crystal & system & functional & nuclear quadrupole coupling constant of ¹¹B [MHz] & integrated spin magnetization in the atom's Voronoi volume [electrons] \\
\hline
h-BN & boron–boron defect pair (B$_\text{N}$–B$_\text{N}$), at the measured lattice, charge -1, spin 1/2, about Cs symmetry, nucleus: B with 2 N at 1.43 to 1.44 Å and 1 B at 1.60 Å, 1.6 Å from the atom with the most spin, mean of 2 alike & r²SCAN on HSE06 geometries & 4.23 & 0.068 \\